DFT results

- BaAgAuSiSe4 (C2): PET-OMat-S (machine-learned potential) formation energy per atom -0.77 eV/atom
- CaHgO2 (P63/mmc): LAK formation energy per atom -1.90 eV/atom
- Al2STe2 (Imm2): r2SCAN meta-GGA formation energy per atom -0.76 eV/atom
- MnCo3Ga4 (P4/mmm): HSE06 hybrid DFT (remark: doubtful) formation energy per atom -0.15 eV/atom
- Sn2GeSSe5 (P3m1): r2SCAN meta-GGA (remark: doubtful: it includes the strain energy of another functional's geometry) formation energy per atom -0.32 eV/atom
- VRuFe4 (F-43m): TM (remark: doubtful) formation energy per atom 0.02 eV/atom
- Ga4S4TeSe (Imm2): PET-OMAD-S+D3(BJ) (machine-learned potential) formation energy per atom -0.64 eV/atom
- SiO2 (Ibam): DFT-LDA (remark: doubtful: it includes the strain energy of another functional's geometry) formation energy per atom -3.03 eV/atom; vs experiment: SiO2 (α-quartz): formation enthalpy -910.7 kJ/mol (298 K, assessed for consistency with phase equilibria)
- LuZnNO (P4/mmm): r2SCAN+rVV10 formation energy per atom -1.88 eV/atom
- MgCdZnTeSe2 (Pm): r2SCAN meta-GGA formation energy per atom -0.89 eV/atom
- ZnYGaSn (Pmmm): MACE-MPA-0 (machine-learned potential) formation energy per atom -0.46 eV/atom
- GaAl4As5 (R3m): r2SCAN meta-GGA formation energy per atom -0.60 eV/atom
- Ta3Mn2Fe (P4/mmm): DFT (PBEsol) formation energy per atom -0.24 eV/atom
- VPd3Se4 (P-43m): DFT (PBEsol) formation energy per atom -0.40 eV/atom
- In2Sb2TeSe5 (Pm): r2SCAN+D3(BJ) formation energy per atom -0.42 eV/atom
- Hf2CSn (R3m): MACE-MPA-0 (machine-learned potential) formation energy per atom -0.79 eV/atom
- RbC2O2 (C2/m): DFT-LDA (remark: doubtful: it includes the strain energy of another functional's geometry) formation energy per atom -1.17 eV/atom
- MnAgGa (P6_3/mmc): MS-PBEl (remark: doubtful: it includes the strain energy of another functional's geometry) formation energy per atom -0.05 eV/atom
- Ru3Sb (P6_3/mmc): r2SCAN+D3(BJ)+SOC formation energy per atom 0.22 eV/atom
- HgZn4S2Se3 (R3m): HSE06 hybrid DFT formation energy per atom -0.76 eV/atom
- NaAgCdS2 (P3m1): r2SCAN+D3(BJ) (remark: doubtful: it includes the strain energy of another functional's geometry) formation energy per atom -0.79 eV/atom
- Ba2SeS5 (C2): DFT (PBEsol) formation energy per atom -1.11 eV/atom
- Na2CdGeTe2Se2 (C2): optPBE-vdW formation energy per atom -0.59 eV/atom
- La2In2TeSe3 (Pm): DFT (PBEsol) formation energy per atom -1.31 eV/atom
- Li2ZrGeN2O2 (Pmm2): DFT (PBEsol) formation energy per atom -1.53 eV/atom
- HgSnS2 (R-3m): r2SCAN meta-GGA formation energy per atom -0.27 eV/atom
- SrGe2Br3Cl3 (Cm): HSE06 hybrid DFT (remark: doubtful: it includes the strain energy of another functional's geometry) formation energy per atom -1.25 eV/atom
- BaSrZnWO6 (F-43m): HSE06 hybrid DFT formation energy per atom -2.49 eV/atom
- chalcopyrite CuTlSe2: HSE06 hybrid DFT (remark: doubtful: it includes the strain energy of another functional's geometry) formation energy per atom -0.32 eV/atom; vs experiment: formation enthalpy -97.91 kJ/mol (298 K, EMF)
- VMo5Al2 (P-4m2): SevenNet-0 (machine-learned potential) formation energy per atom -0.25 eV/atom
- Cs2LiGaF6 (Fm-3m): rev-vdW-DF2 formation energy per atom -2.86 eV/atom
- HfTaNb2C4 (Cmmm): DFT-LDA (remark: doubtful: it includes the strain energy of another functional's geometry) formation energy per atom -0.80 eV/atom